Simulation summary

| Crystal | Space group | Case | Theory | Remark | Result |
|---|---|---|---|---|---|
| SiF3 + GeH3F abstraction channel of the gas-phase SiF4 + GeH3 reaction | - | - | CCSD(T)//ωB97X-D3(BJ) | the same calculation in ωB97M-V missed its lab check on activation energies; its basis overbinds saddles with such heavy atoms, so the barrier is probably too low | enthalpic barrier at 298 K from infinitely separated reactants along the doublet reaction path 179.5 kJ/mol |
| bare GaN(10-10) | - | surface N atom (bonded to 3 Ga, and to N of the adsorbate; 0.1 Å below the adsorbate-free surface's top heavy atom) beside intact adsorbed N2O, coverage 1.01 per nm² | r2SCAN ΔSCF on r2SCAN+rVV10 geometries | its lab check passed, but had no case like this | EB(N 1s) (adsorbate-free surface E_vac = 0, calibrated to one experimental line) 402.91 eV; N 1s BE shift from the substrate signal 1.12 eV; initial-state part of BE(N 1s) − BE(substrate N 1s) 0.66 eV; ΔBE_final(N 1s) vs. substrate peak 0.46 eV |
| the aqueous oxidation of the Si-H bond of Si(SiH3)F2-H (a cluster model of silicon) by H2O2 with NH3 | - | 3 further explicit waters, etchant at 1 mol/L, its parts already together, multistep oxidation | B3LYP-D4/C-PCM | this method missed its lab check | Gibbs energy change at 25 °C on going from the structure at the foot of the ωB97M-V barrier to the one at its top 51.4 kJ/mol |
| amorphous InGaZnO4 with 6.9 OH per nm² | - | band of the Si-H stretch of SiH2 bonded to N and O (the higher in wavenumber of 2 such; one mode per cell) at the reacting site before the step O-SiH2(NEt2)* + H2O → O-SiH2(OH)* + HNEt2 (earlier: SiH2(NEt2)2 binds at O-H and loses NEt2 as HNEt2), 1.2 nm² cell | r2SCAN+rVV10 | one small patch, and a learned potential made the glass | average length of the stretching bonds 1.485 Å; longitudinal Cartesian force constant between the bonded atoms 15.9 eV/Å² |
| protonolysis intermediate (IrF6 + PH3 → Ir(PH2)F5 + HF, gas phase) | - | quartet, reactive bonds: old Ir-F and new H-F only | r2SCAN-D4//ωB97X-D3(BJ) | not checked against measurements; strong spin-orbit coupling is left out | relative enthalpy ΔH at 298 K (isolated reactants taken as zero) 15.5 kJ/mol |
| InN (indium nitride) | - | W_In, charge state +3, free-carrier scattering neglected, defect concentration 1 × 10²⁰ cm⁻³, directionally averaged | HSE06 (partly with r2SCAN force constants) + T-matrix and Boltzmann transport | the same calculation in r2SCAN missed its lab check on dopants that give free carriers; from a small supercell, whose images affect the defect strongly | lattice thermal conductivity at 300 K with defect scattering from the mass difference only 89.3 W/(m K) |
| monoclinic hafnium oxide | P21/c, no. 14 | Co_Hf, under the most favourable growth conditions for the dopant, Δμ_Co = -1.77 eV and Δμ_Hf = -9.21 eV relative to the elemental phases | r2SCAN with HSE06 band edges | the defect may not keep this charge in a larger cell; an unsure finite-size correction; not checked against measurements | formation energy at the VBM for charge state -4 18.15 eV |
| the reaction Al(CH3CH(CH2)CH3)2(N(CH3)2)* → Al(CH3CH(CH2)CH3)2* + N(CH3)2* on Al-terminated D023-ZrAl3(110) | - | - | RPBE//rev-vdW-DF2 | this method puts whole depositions too far uphill | reaction energy for separately adsorbed reactants and products -0.44 eV |
| amorphous ternary oxide containing gallium and zinc in a mole ratio of 1 to 2 | - | Zn atom (bonded to 4 O; 3.36 Å from the defect) (the lower in coupling of 2 such) at an O vacancy holding one H (charge +1; as H on metal; the missing O was bonded to 1 Ga and 3 Zn; nearest metals Ga at 1.7 Å, Zn at 2.2 Å, Zn at 2.3 Å, Zn at 2.6 Å and Zn at 3.4 Å) | HSE06 on r2SCAN geometries | such values missed their lab check; a learned potential made the glass | nuclear quadrupole coupling constant C_Q of ⁶⁷Zn -14.7 MHz |
| AlN (aluminum nitride) | - | Ge_Al-H_i pair, charge +1, spin 1/2, about Cs symmetry, nucleus: Al with 4 N at 1.88 to 1.96 Å and 1 H at 1.99 Å, 1.99 Å from the atom with the most spin, mean of 2 alike | r2SCAN on HSE06 geometries | this charge is never the stable one | ²⁷Al quadrupolar coupling constant 6.26 MHz; net spin within the atom's Voronoi cell 0.003 electrons |
| gas-phase oxidative addition Rh(C2H4)2(acac) + H2S → RhH(C2H4)2(acac)(SH) | - | acac: acetylacetonate | ωB97X-D3(BJ) | - | ΔSr(T = 298 K, P = 1 bar) -146.5 J/(mol K); zero-point vibrational energy contribution to the heat of reaction 7.0 kJ/mol |
| reaction Cu(CH3C(O)CHC(CH2)O)(acac)* → Cu(acac)* + CH3C(O)CHC(CH2)O* on Al/Cu-terminated θ-CuAl2(101) | - | acac: acetylacetonate | rev-vdW-DF2 | this method puts whole depositions too far uphill | reaction energy for separately adsorbed reactants and products -0.57 eV |
| monoclinic ScAl7N8 | No. 8 | Bi substituting for Al, an ordered alloy, on the 2a site with 4 N neighbours at a mean 1.91 Å | DD-RSH-CAM | - | zero-phonon energy for electron capture at a centre of charge +1 3.08 eV; E_rel (e⁻ capture at q = +1) 0.70 eV; mean phonon energy ħω for electron capture at q = +1 74 meV; Huang–Rhys factor (lower bound) for electron capture in the +1 charge state 9.5; classical ΔEb for nonradiative electron capture at charge +1 2.00 eV; emission peak energy for radiative electron capture in charge state +1 2.37 eV |
| Sr-doped polar orthorhombic Hf0.5Zr0.5O2 (Pca2₁) with Sr on 3.12% of cation sites and charge-compensating vacancies on 1.56% of O sites | - | epitaxially strained to the (111) plane of the polar phase at -3% biaxial strain, in its own lowest-energy orientation, single Zr16Hf15SrO63 SQS | r2SCAN+rVV10 | - | effective CN of Sr 6.3; mean bond distance of Sr to its bonded neighbours 2.417 Å; effective CN of Hf 6.6; mean bond distance of Hf to its bonded neighbours 2.106 Å; effective CN of Zr 6.7; mean bond distance of Zr to its bonded neighbours 2.122 Å |
| reaction Mo(cyclo[CCHCHCHCH])(Cp)* → Mo(Cp)* + cyclo[CCHCHCHCH]* on Si-terminated hexagonal MoSi2(10-11) | - | - | harmonic transition-state theory on rev-vdW-DF2 | this method missed its lab check on barriers; the saddle has no imaginary mode on a rigid slab | log10 kf(200 °C) in s⁻¹ 9.0; log10 kf(300 °C) in s⁻¹ 9.7; log10 kf(400 °C) in s⁻¹ 10.1; log10 of the backward rate constant in site⁻¹ s⁻¹ at 300 °C and unit coverages 6.7 |
| clean TiN(100) slab | - | Al atom (bonded to C and 2 Cl, and to N of the surface) of intact adsorbed AlMeCl2, 0.86 nm⁻² coverage | PBEsol ΔSCF on r2SCAN+rVV10 geometries | its lab check passed, but had no case like this; its calibration, in a metal, may not carry over | Al 2p3/2 binding energy (referenced to the Fermi level, calibrated to one measured line) 74.45 eV |
| amorphous indium gallium zinc oxide with an atomic ratio of In:Ga:Zn = 1:2:1 | - | O atom (bonded to 1 In, 1 Ga and 1 Zn at 1.81 to 2.10 Å), defect-free, melt-quenched sample 8 | DFT (r2SCAN) | such values missed their lab check; a learned potential made the glass; the sign means little, as η is near 1 | ¹⁷O quadrupole coupling C_Q (eQV_zz/h) 3.24 MHz; ηQ 0.96 |
| substitutional Zn on the Al site at the coincidence-site interface of Al-terminated θ-CuAl2(001) and TiN(001) | - | interfacial solute density of one atom per 0.72 nm², 1:4 surface cells in coincidence at 0°, TiN side strained by 0.3% and 0.3% | DFT (r2SCAN) | this method missed its lab check; an idealized interface, with no sites tried inside the TiN | Δ(2γ_int) per solute atom in the Rice-Wang model, solute on the CuAl2 fracture surface (negative = embrittling) -0.22 eV; solute-induced change in the work of separation per unit area, with the solute left on the CuAl2 fracture surface -0.05 J/m^2 |
| the gas-phase dissociation Cu(OtBu) → Cu + OtBu | - | - | CCSD(T)//ωB97X-D3(BJ) | not checked against measurements | bond dissociation energy at 0 K 2.94 eV |
| NbC (niobium carbide) | Fm-3m, no. 225 | Be diffusion via vacancies, substituting for Nb, as a complex with a vacant Nb site | DFT (r2SCAN) | - | Bader atomic charge of beryllium in the transition-state configuration 1.67 e; magnetic moment of Be at the transition state 0 μ_B; saddle-point relaxation volume -2.0 Å^3; shortest Be–C separation in the transition-state geometry 1.80 Å |
| amorphous ternary oxide containing indium and zinc in a mole ratio of 1 to 5 | - | Zn atom (bonded to 4 O at 1.88 to 2.12 Å), defect-free, melt-quenched sample 6 | HSE06 on r2SCAN geometries | such values missed their lab check; a learned potential made the glass | nuclear quadrupole coupling constant C_Q of ⁶⁷Zn -28.1 MHz |
| MgCp2 adsorbed on bare cubic TaN(100), distorted | - | molecular adsorbate, areal density 0.65 nm⁻² | r2SCAN+rVV10 | partly dissociated, with a bond stretched by over 18%; the thin slab distorts; the surface is metastable, as it has a lower form | shortest C(adsorbate)-Ta(surface) bond length 2.28 Å; largest Δd(Mg-C) on adsorption 1.990 Å; largest C-C bond length change upon adsorption 0.209 Å; largest Δd(C-H) on adsorption 0.033 Å |
| AlN in the layered hexagonal phase constrained flat, with anion-site O at 6.25% and compensating cation vacancies at 2.08% of cation sites | - | clamped to the wurtzite phase's (0001) plane at -1% biaxial strain, Al47N45O3 cell | r2SCAN+rVV10 | - | V per cation 18.14 Å^3; c/a lattice parameter ratio 1.444; mean in-plane stress (tensile positive) -41.0 GPa |
| SiH3Cl* → SiH3* + Cl* on O-precovered, Si-terminated tetragonal WSi2(112) (12.9 O/nm²) | - | 1.24 nm² surface supercell | optB88-vdW//rev-vdW-DF2 | the same calculation in rev-vdW-DF2 missed its lab check on clean surfaces' barriers; the surface itself rearranges; may include a further rebuilding of the surface | reverse activation energy relative to the separately adsorbed products 2.10 eV; apparent activation barrier, referenced to the gas-phase reactant 1.00 eV |
| silicon vacancy close to the Si(001)/HfO2 interface | - | Si side of interface 1 (upper Si(001) face adjoining HfO2), depth 1.7 Å, site with 4 Si neighbors | HISS | one site in one model; one charge is only metastable; the defect moves or rebonds away from this site; includes a wider rearrangement of the stack; the carrier is trapped on other atoms nearby; not converged with the cell's size; the same calculation in HSE06 missed its lab check | 0/-2 trap level above the silicon valence band edge 1.81 eV |
| bilayer of H-MoSeTe (Se-Mo-Te from the bottom) on H-MoSeTe (Te-Mo-Se from the bottom) with its upper layer shifted 5/6 of the cell's long diagonal from AbA AcA stacking | - | sites lettered from the bottom, anions in capitals, AbA BaB is at 1/3 | r2SCAN+rVV10 | not checked against measurements | energy difference ΔE with respect to the AbA BaB stacking order 53.16 meV per unit cell; interlayer spacing d (between the facing atomic planes) 3.557 Å |
| B-niobium pentoxide | - | Ba_Nb | r2SCAN with HSE06 band edges | such peaks were too low in GaN | emission peak energy for radiative electron capture in charge state 0 1.14 eV |
| Si2Cl6* on Si-terminated NbSi2(10-12) precovered by N(CH3)2* at 3.3 nm⁻² | - | 1.53 nm² surface supercell | optB88-vdW//rev-vdW-DF2 | the same calculation in rev-vdW-DF2 missed its lab check on clean surfaces; an adsorbed state may be short-lived | Ead (negative = bound) -0.83 eV; adsorption energy difference from the bare surface (positive if weaker) -0.16 eV |
| the aqueous cleavage of the Ge-O bond of GeH(GeH3)2-OH (a cluster model of germanium) by acid hydrolysis with H3O⁺ | - | 3 further explicit waters, etchant at 1 mol/L, associative path | ωB97M-V/SMD//B3LYP-D4 | this method missed its lab check; the change with temperature is unreliable; rough, as its top isn't a saddle | free energy of activation ΔG_act (80 °C, max. rise from reactants or any prior minimum) 35.1 kJ/mol; decadic logarithm of the Eyring–Polanyi rate per bond in s⁻¹ at 80 °C with etchant at 1 mol dm⁻³ 7.7; free energy of activation ΔG_act (160 °C, max. rise from reactants or any prior minimum) 49.2 kJ/mol; decadic logarithm of the Eyring–Polanyi rate per bond in s⁻¹ at 160 °C with etchant at 1 mol dm⁻³ 7.0 |
| reaction Mo((CH3)3CN)2(N(CH3)2)* → Mo((CH3)3CN)2* + N(CH3)2* on Si-terminated Mo5Si3(110) | - | - | rev-vdW-DF2 | this method puts whole depositions too far uphill | reaction energy for separately adsorbed reactants and products -1.44 eV |
| monoclinic zirconia | - | Se_O, O sublattice position coordinated by 4 Zr atoms, mean separation 2.21 Å, total spin magnetization 0 μB (charge state +4), 1 μB (charge state +3), metastable state of the +3 defect | hybrid DFT (HSE06) | it has rearranged away from the named sites; one charge is never the lowest (negative U) | generalised configuration coordinate offset ΔQ between the +4 and +3 charge states 3.98 amu^½ Å; largest shift in atomic position between the relaxed +4 and +3 charge states 0.35 Å |
| zinc-blende silicon carbide | - | B_Si-Vac_Si pair, 3C polytype, charge -1, spin 1, about Cs symmetry, nucleus: C with 1 B at 1.79 Å and 3 Si at 1.88 Å, 6.25 Å from the atom with the most spin | PBEsol on HSE06 geometries | the ground state is unsure; may be spin-contaminated | isotropic HFCC for ¹³C -6.73 MHz; dipolar ¹³C hyperfine coupling constant T (A∥ = a_iso + 2T) -0.80 MHz; net spin within the atom's Voronoi cell -0.019 electrons |